With r²SCAN+rVV10, we obtain for NaAgReCl6 (P-31c) an energy separation to the next valence band of the same spin of 0.00 eV.
With DFT-r2SCAN, we obtain for InGa5 (P4/mmm) a bare plasma frequency ω_pl of 10.88 eV, a v_F,rms of 15.2 ×10⁵ m/s, a product of resistivity and mean free path of 6.68 ×10⁻¹⁶ Ω m², a min. plasma freq. of 9.98 eV, a largest principal plasma frequency of 11.30 eV and a ρλ product along the best axis of 6.20 ×10⁻¹⁶ Ω m².
With DFT-r2SCAN, we obtain for Ca2Pt2Zn3 (C2/m) a reflectance dip wavelength of 410 nm and a reflectivity at the dip of 38 %.
With r²SCAN+U, we obtain for Ba2AmMoO6 (C2/m) a net magnetic moment μ of 0.00 μ_B/atom.
With r²SCAN shifted to the HSE06 gap, we obtain for CsLu2F7 (Cmmm) a lowest photon energy with direct absorption coefficient α_dir ≥ 1 μm⁻¹ of 9.04 eV, a calculated onset energy in excess of the band gap E_g of 0.27 eV, a lowest photon energy with direct absorption coefficient α_dir ≥ 10 μm⁻¹ of 10.40 eV, an absorption coefficient at 589 nm from direct transitions of 0.00 per μm and an ideal solar cell efficiency for a 0.5 μm thick absorber with direct absorption only of 0.0 %.
Calculations on RbPuIrO6 (C2/m) with r²SCAN+U yield an average QTAIM charge of Rb of 0.92 e, an average QTAIM charge of Pu of 2.63 e, an average QTAIM charge of Ir of 2.28 e and an average QTAIM charge of O of -0.97 e.
Calculations on Li2LaSbSe4 (Imma) with r²SCAN+rVV10 yield an E_above_hull of 40 meV per atom, a cohesive energy of 3.96 eV per atom, a ρ of 5.02 g/cm3 and a DFT+SOC formation energy of -1.319 eV per atom.
With DFT-r2SCAN, we obtain for CsK2CuO2 (I4/mmm) a calculated energy band gap of 1.83 eV.
With r²SCAN with spin–orbit coupling, we obtain for CaPbSn2Cl8 (P-1) a r2SCAN band gap with spin-orbit coupling of 3.03 eV.
With r²SCAN+rVV10, we obtain for Am2Bi (I4/mmm) a DOS(E_F) of 0.55 per eV per atom.
With DFT-r2SCAN, we obtain for CaAg(SeO4)2 (C2/m) an avg. spin mag. moment per Ag (own + induced) of 1 Bohr magnetons.
With r²SCAN+U, we obtain for MnTeO4 (P2_1/c) a number of 2p electrons per oxygen atom in filled states of 5.0 and a barycentre of the filled part of the O 2p band referenced to the valence band edge E_v of -4.03 eV.
Calculations on CdAlCl4 (P-1) with r²SCAN+rVV10 yield a bulk modulus K of 11 GPa.
Calculations on Hf3Mo2Ga3 (P63/mcm) with DFT-r2SCAN yield an Im ε_inter at ħω = 0.5 eV of 47, an Im ε_inter at ħω = 0.75 eV of 31, an Im ε_inter at ħω = 1 eV of 28, an Im ε_inter at ħω = 1.25 eV of 31, an Im ε_inter at ħω = 1.5 eV of 33 and an Im ε_inter at ħω = 2 eV of 24.
Calculations on YPSe (P21/m) with DFT-r2SCAN (remark: metallic, and in good metals electrons carry most of the heat) yield a bulk/shear modulus ratio of 1.53, a longitudinal sound velocity v_L of 5.42 km/s, a shear-wave speed c_s of 3.20 km/s, a Debye velocity of 3.55 km/s, a T_D of 381 K and a minimum lattice contribution to the thermal conductivity of 0.86 W/(m·K).
Calculations on La3Ni2P2N3 (I4/mmm) with DFT-r2SCAN (remark: metallic, and in good metals electrons carry most of the heat) yield a bulk/shear modulus ratio of 1.81, a longitudinal sound velocity v_L of 6.20 km/s, a shear-wave speed c_s of 3.49 km/s, a Debye velocity of 3.89 km/s, a T_D of 464 K and a minimum lattice contribution to the thermal conductivity of 1.2 W/(m·K).